First-principles data

harmonic transition-state theory on r2SCAN+rVV10//rev-vdW-DF2 gives NH<sub>3</sub>* → NH<sub>2</sub>* + H* on acac-precovered Ir(111) (1.9 acac/nm²) (1.61 nm² cell, acac: acetylacetonate) (remark: the same calculation in rev-vdW-DF2 missed its lab check on clean surfaces' barriers) a log10 of the forward rate constant in s⁻¹ (200 °C) of 0.1, a log10 of the forward rate constant in s⁻¹ (300 °C) of 2.5, a log10 of the forward rate constant in s⁻¹ (400 °C) of 4.1 and a log10 of the backward rate constant in s⁻¹ (300 °C, per site at unit coverages) of 6.7.
harmonic transition-state theory on optB88-vdW//rev-vdW-DF2 predicts that the reaction HI* + Br* → HBr* + I* on W(110) (remark: the same calculation in rev-vdW-DF2 missed its lab check on barriers) has a log10 of the forward rate constant in s⁻¹ (200 °C, per site at unit coverages) of 10.6, a log10 of the forward rate constant in s⁻¹ (300 °C, per site at unit coverages) of 10.9, a log10 of the forward rate constant in s⁻¹ (400 °C, per site at unit coverages) of 11.1 and a log10 of the backward rate constant in s⁻¹ (300 °C, per site at unit coverages) of 11.0.
harmonic transition-state theory on optB88-vdW//rev-vdW-DF2 predicts that CH<sub>2</sub>NH* ⟶ CHNH* + H* at the Si-terminated (011) facet of IrSi (lattice constants b < a < c) (remark: the same calculation in rev-vdW-DF2 missed its lab check on barriers) has a log10 of the forward rate constant in s⁻¹ (200 °C) of 9.5, a log10 of the forward rate constant in s⁻¹ (300 °C) of 10.2, a log10 of the forward rate constant in s⁻¹ (400 °C) of 10.6, a log10 of the backward rate constant in s⁻¹ (300 °C, per site at unit coverages) of 7.8 and a log10 of the reaction probability per collision from the gas (300 °C) of 0.0.
harmonic transition-state theory on rev-vdW-DF2 predicts that the reaction Mo((CH3)3CN)2(N(CH3)2)(NH2)* + H* → Mo((CH3)3CN)2(NH2)* + HN(CH3)2* on Mo/N-terminated β-Mo2N(001) (remark: this method missed its lab check on barriers; the program warned about an electronic state; the saddle is only one stage's, and another may be higher; DFT didn't follow the whole path) has a log10 of the forward rate constant in s⁻¹ (200 °C, per site at unit coverages) of -5.1, a log10 of the forward rate constant in s⁻¹ (300 °C, per site at unit coverages) of -2.0, a log10 of the forward rate constant in s⁻¹ (400 °C, per site at unit coverages) of 0.3 and a log10 of the backward rate constant in s⁻¹ (300 °C, per site at unit coverages) of 4.8.
harmonic transition-state theory on rev-vdW-DF2 predicts that the reaction SiHCl* → SiH* + Cl* on Mo(321) (remark: this method missed its lab check on barriers) has a log10 of the forward rate constant in s⁻¹ (200 °C) of 11.6, a log10 of the forward rate constant in s⁻¹ (300 °C) of 11.8, a log10 of the forward rate constant in s⁻¹ (400 °C) of 11.8 and a log10 of the backward rate constant in s⁻¹ (300 °C, per site at unit coverages) of 1.2.
harmonic transition-state theory on RPBE//rev-vdW-DF2 gives the reaction cyclo[BBB]* → BBB* on Ru(0001) a log10 of the forward rate constant in s⁻¹ (200 °C) of 11.9, a log10 of the forward rate constant in s⁻¹ (300 °C) of 12.1, a log10 of the forward rate constant in s⁻¹ (400 °C) of 12.2 and a log10 of the backward rate constant in s⁻¹ (300 °C) of 4.8.
harmonic transition-state theory on RPBE//rev-vdW-DF2 gives the reaction CH3NCH* → CH3N* + CH* on Si/Ti-terminated C54-TiSi2(131) (axes a < b < c) (remark: the surface itself rearranges) a log10 of the forward rate constant in s⁻¹ (200 °C) of 0.8, a log10 of the forward rate constant in s⁻¹ (300 °C) of 3.1, a log10 of the forward rate constant in s⁻¹ (400 °C) of 4.7 and a log10 of the backward rate constant in s⁻¹ (300 °C, per site at unit coverages) of -5.6.
harmonic transition-state theory on rev-vdW-DF2 predicts that the process Al(Me-amd)(C<sub>2</sub>H<sub>5</sub>)<sub>2</sub>_ad → Al(Me-amd)(C<sub>2</sub>H<sub>5</sub>)_ad + C<sub>2</sub>H<sub>5</sub>_ad on the Al/Sc-terminated Al<sub>3</sub>Sc(111) slab (Me-amd: N,N'-dimethylacetamidinate) (remark: this method missed its lab check on barriers) has a log10 of the forward rate constant in s⁻¹ (200 °C) of 6.9, a log10 of the forward rate constant in s⁻¹ (300 °C) of 7.9, a log10 of the forward rate constant in s⁻¹ (400 °C) of 8.6, a log10 of the backward rate constant in s⁻¹ (300 °C, per site at unit coverages) of 4.2 and a log10 of the reaction probability per collision from the gas (300 °C) of -1.0.
harmonic transition-state theory on rev-vdW-DF2 predicts that CCN(a) → CN(a) + C(a), NiSi(111), Ni/Si termination (remark: this method missed its lab check on barriers) has a log10 of the forward rate constant in s⁻¹ (200 °C) of -8.1, a log10 of the forward rate constant in s⁻¹ (300 °C) of -4.3 and a log10 of the forward rate constant in s⁻¹ (400 °C) of -1.5.
harmonic transition-state theory on optB88-vdW//rev-vdW-DF2 gives the reaction Al(acac)(CH3)2* → Al(CH3)2* + acac* on Rh(111) (acac: acetylacetonate) (remark: the same calculation in rev-vdW-DF2 missed its lab check on barriers; a bond is so stretched that an adsorbate may be little more than its pieces) a log10 of the forward rate constant in s⁻¹ (200 °C) of 3.3, a log10 of the forward rate constant in s⁻¹ (300 °C) of 5.3 and a log10 of the forward rate constant in s⁻¹ (400 °C) of 6.7.
harmonic transition-state theory on rev-vdW-DF2 predicts that the reaction CH3C(O)2CHC(CH3)O* → acac* + O* on Cu(111) (acac: acetylacetonate) (remark: this method missed its lab check on barriers) has a log10 of the forward rate constant in s⁻¹ (200 °C) of 10.8, a log10 of the forward rate constant in s⁻¹ (300 °C) of 11.3, a log10 of the forward rate constant in s⁻¹ (400 °C) of 11.6 and a log10 of the backward rate constant in s⁻¹ (300 °C, per site at unit coverages) of 6.8.
harmonic transition-state theory on optB88-vdW//rev-vdW-DF2 gives the SiC(a) → C(a) + Si(a) step on an Al<sub>3</sub>Ti(110) slab with Al termination (remark: the same calculation in rev-vdW-DF2 missed its lab check on barriers) a log10 of the forward rate constant in s⁻¹ (200 °C) of 2.4, a log10 of the forward rate constant in s⁻¹ (300 °C) of 4.3, a log10 of the forward rate constant in s⁻¹ (400 °C) of 5.6 and a log10 of the backward rate constant in s⁻¹ (300 °C, per site at unit coverages) of 9.4.
harmonic transition-state theory on rev-vdW-DF2 gives the decomposition of chemisorbed or physisorbed CH<sub>3</sub>F to surface-bound CH<sub>3</sub> and F on Al/Ni-terminated NiAl(110) (remark: this method missed its lab check on barriers) a log10 of the forward rate constant in s⁻¹ (200 °C) of 6.3, a log10 of the forward rate constant in s⁻¹ (300 °C) of 7.5, a log10 of the forward rate constant in s⁻¹ (400 °C) of 8.4, a log10 of the backward rate constant in s⁻¹ (300 °C, per site at unit coverages) of -1.6 and a log10 of the reaction probability per collision from the gas (300 °C) of -5.1.
harmonic transition-state theory on optB88-vdW//rev-vdW-DF2 predicts that the reaction SiH2CH2CHCH2* → SiHCH2CHCH2* + H* on Si-terminated PtSi(011) (axes b < a < c) (remark: the same calculation in rev-vdW-DF2 missed its lab check on barriers) has a log10 of the forward rate constant in s⁻¹ (200 °C) of 9.4, a log10 of the forward rate constant in s⁻¹ (300 °C) of 10.0, a log10 of the forward rate constant in s⁻¹ (400 °C) of 10.4 and a log10 of the backward rate constant in s⁻¹ (300 °C, per site at unit coverages) of 6.0.
harmonic transition-state theory on RPBE//rev-vdW-DF2 predicts that the reaction Al(iPr-amd)(CH3)2* → Al(CH3)2* + iPr-amd* on Al-terminated θ-CuAl2(001) (iPr-amd: N,N'-diisopropylacetamidinate) (remark: the reactant is unbound in this method, so this means little) has a log10 of the forward rate constant in s⁻¹ (200 °C) of 13.0, a log10 of the forward rate constant in s⁻¹ (300 °C) of 13.1 and a log10 of the forward rate constant in s⁻¹ (400 °C) of 13.1.
harmonic transition-state theory on RPBE//rev-vdW-DF2 gives the reaction Pt(MeCp)(CH3)3* + O* → Pt(MeCp)(CH2)(CH3)2* + OH* on Pt(111) a log10 of the forward rate constant in s⁻¹ (200 °C, per site at unit coverages) of 2.0, a log10 of the forward rate constant in s⁻¹ (300 °C, per site at unit coverages) of 3.9, a log10 of the forward rate constant in s⁻¹ (400 °C, per site at unit coverages) of 5.2 and a log10 of the backward rate constant in s⁻¹ (300 °C, per site at unit coverages) of 0.4.